Computed values

4H-silicon carbide, H at an interstitial site neighboring Si-site Ga (H_i–Ga_Si), 4H polytype, charge 0, C1 symmetry, atom: the defect's H, with 1 C and 1 Ga as neighbours by r2SCAN -> bond angle θ(C-H-Ga) 122 degrees